First-principles data

r2SCAN run on KSbO3-type Ir3La3O11 finished: theoretical density = 9.05 g/cm³, formation energy ΔE_cp relative to the most competing phases = -15 meV/atom, cohesive energy E_c = 5.99 eV atom⁻¹, DOS at the Fermi level = 0.12 per eV per atom
r2SCAN run on Mg6YLa in R-3m, No. 166 finished: theoretical density = 3.05 g/cm³, formation energy ΔE_cp relative to the most competing phases = 4 meV/atom, cohesive energy E_c = 2.41 eV atom⁻¹, DOS at the Fermi level = 0.47 per eV per atom
r2SCAN run on perovskite HfCdO3 finished: theoretical density = 9.05 g/cm³, formation energy ΔE_cp relative to the most competing phases = 18 meV/atom, cohesive energy E_c = 5.96 eV atom⁻¹
r2SCAN run on AlSc5 in Cmcm, No. 63 finished: theoretical density = 3.04 g/cm³, formation energy ΔE_cp relative to the most competing phases = 35 meV/atom, cohesive energy E_c = 4.12 eV atom⁻¹, DOS at the Fermi level = 1.00 per eV per atom
r2SCAN run on In2Cu2TeS3 in C2, No. 5 finished: theoretical density = 5.19 g/cm³, formation energy ΔE_cp relative to the most competing phases = 29 meV/atom, cohesive energy E_c = 3.50 eV atom⁻¹
r2SCAN run on stannite HgCu2GeTe4 finished: theoretical density = 6.59 g/cm³, formation energy ΔE_cp relative to the most competing phases = 1 meV/atom, cohesive energy E_c = 2.80 eV atom⁻¹, DOS at the Fermi level = 0.03 per eV per atom [experiment: density = 6.743 g/cm³ (tetragonal, calculated from X-ray cell)]
r2SCAN run on VMn2Ge in Fm-3m, No. 225 finished: theoretical density = 6.98 g/cm³, formation energy ΔE_cp relative to the most competing phases = 0 meV/atom, cohesive energy E_c = 4.00 eV atom⁻¹, DOS at the Fermi level = 0.25 per eV per atom
r2SCAN run on ULa6O12 in R-3, No. 148 finished: theoretical density = 6.62 g/cm³, formation energy ΔE_cp relative to the most competing phases = -54 meV/atom, cohesive energy E_c = 7.06 eV atom⁻¹